DFT results

According to r²SCAN+rVV10 with HSE06 band edges, bismuth oxyfluoride (001) [P4/nmm]/molybdenum disulfide (0001) [R3m] (remark: this method missed its lab check) has a barrier height for electrons going from the substrate to the film of 1.06 eV.
At the r²SCAN+rVV10 with HSE06 band edges level, lead sulfide (100) [Fm-3m]/Ca4As2O(001) [I4/mmm] (remark: this method missed its lab check) shows a barrier height for electrons going from the substrate to the film of -1.17 eV.